Q: What does WC give for TaNb2Ge6 (C222) (remark: doubtful: it includes the strain energy of another functional's geometry)?
A: The alloy formation enthalpy from the P6222 parent compounds TaGe2 and NbGe2 is -1.411 meV per atom.